Compound; Symmetry; Theory; Result
InGa2BAs4; R3m, rhombohedral; PET-OMat-S (machine-learned potential); lowest Γ-point phonon frequency excluding acoustic modes (imaginary reported as negative) 45.15 cm⁻¹
PtN2O2; R-3m, rhombohedral; vdW-DF-cx; average electron effective mass 2.72 mₑ
YGaN2; C2/m; PBEsol; hole conductivity effective mass (directional harmonic mean) 0.549 mₑ
AuAg4CuSn4; Pm, monoclinic; PBEsol; "minimum first-shell distance around Ag 2.680 Å; maximum first-shell bond length around silver 3.497 Å"